Q: What does r²SCAN give for chromium at the indium position (Cr_In) in InAlP₂ in P4̄m2?
A: The distance between Cr and its nearest neighbor P in the -2 charge state is 2.44 Å and the magnitude of the Cr displacement from its lattice site for defect charge -2 is 0.01 Å.

Q: What does DD-RSH-CAM give for chromium at the gallium position (Cr_Ga) in GaAl₃P₄ in P4̄3m (an ordered alloy)?
A: The distance between Cr and its nearest neighbor P in the +1 charge state is 2.37 Å, the magnitude of the Cr displacement from its lattice site for defect charge +1 is 0.02 Å, the distance between Cr and its nearest neighbor P in the 0 charge state is 2.40 Å, the magnitude of the Cr displacement from its lattice site for defect charge 0 is 0.12 Å, the distance between Cr and its nearest neighbor P in the -1 charge state is 2.46 Å and the magnitude of the Cr displacement from its lattice site for defect charge -1 is 0.01 Å.